Simulation summary

palladium (100) surface, bare before adsorption, with 19.8 × 10¹⁴ Cl atoms/cm² adsorbed (1.21 nm² cell) was studied in r2SCAN+rVV10 (remark: a rebuilt layer, which a real surface needn't reach; from a provisional projection; its electronic state is in doubt; r2SCAN+rVV10's magnetism here may be an artefact), where its mean Cl-Pd ICOHP for added Cl bonded to 2 Pd equals -2.39 eV and its ICOBI-derived mean bond order of Cl–Pd bonds formed by added Cl having 2 Pd in the first coordination shell equals 0.40.